Calculated properties

rVV10 predicts that Co$_{3}$CuAl$_{4}$ (space group P3m1, no. 156) (on the lattice of Co3CuIn4) (remark: doubtful: a control may not isolate what it is meant to, or may not be quite as described) has a density of states N(E) averaged over approximately E$_{F}$ ± 0.2 eV of 1.158 states/eV per atom, a spin polarization ratio near the Fermi energy of -59.56 % and a largest on-site spin moment of 1.529 Bohr magnetons.
DFT-r2SCAN predicts that monoclinic IrZrSr2O6 (space group C2/m, no. 12) has a density of states N(E) averaged over approximately E$_{F}$ ± 0.2 eV of 0.343 states/eV per atom, a spin polarization ratio near the Fermi energy of -90.77 % and a largest on-site spin moment of 0.524 Bohr magnetons.
DFT-r2SCAN predicts that TaMoAuAl$_{5}$ (space group Pmm2, no. 25) (+1% biaxial strain in the (100) plane) has a density of states N(E) averaged over approximately E$_{F}$ ± 0.2 eV of 0.274 states/eV per atom, a strain energy of 2.139 meV atom⁻¹ and an average in-plane stress (σ$_{xx}$ + σ$_{yy}$)/2 (tensile > 0) of 2.192 GPa.
r2SCAN+rVV10 predicts that Nb$_{4}$TiC$_{5}$ (space group R$\bar{3}$m, no. 166) has a density of states N(E) averaged over approximately E$_{F}$ ± 0.2 eV of 0.293 states/eV per atom.
MS0 predicts that Pd$_{2}$Pb$_{3}$ (space group P6$_{3}$/mmc, no. 194) has a density of states N(E) averaged over approximately E$_{F}$ ± 0.2 eV of 0.361 states/eV per atom.
DFT-PBEsol predicts that MgLuCu$_{2}$ (space group Fm$\bar{3}$m, no. 225) has a density of states N(E) averaged over approximately E$_{F}$ ± 0.2 eV of 0.678 states/eV per atom and an average band velocity magnitude at E$_{F}$ of 5.370 10⁵ m/s.
DFT-r2SCAN gives Ba2IrCuO6 (space group I4/m) (+1% biaxial strain in the (100) plane) (remark: doubtful) a density of states N(E) averaged over approximately E$_{F}$ ± 0.2 eV of 0.413 states/eV per atom and a largest on-site spin moment of 1.459 Bohr magnetons.
HSE06+D3(BJ) gives tantalum diselenide (space group R3m, no. 160) (at 6 GPa) a density of states N(E) averaged over approximately E$_{F}$ ± 0.2 eV of 0.579 states/eV per atom, an average band velocity magnitude at E$_{F}$ of 3.889 10⁵ m/s, a Voigt–Reuss–Hill shear modulus of 60.22 GPa, an aggregate Young's modulus Y (VRH) of 149.8 GPa, a C$_{11}$ of 221.6 GPa and a C$_{12}$ of 70.68 GPa.